hexagonal Nb2Co3Ge (#194) by DFT (r2SCAN) → smallest cobalt–cobalt separation d_min 2.32 Å, distance between the nearest cobalt and germanium atoms 2.49 Å, distance between the nearest niobium and cobalt atoms 2.83 Å
Sr2YTaO6 (C2/m) by DFT (r2SCAN) → K/G 2.05, longitudinal sound velocity 6.25 km s⁻¹, shear sound velocity 3.40 km s⁻¹, average elastic wave velocity vm 3.79 km s⁻¹, TD 467 K, lower limit of lattice thermal conductivity 1.2 W/mK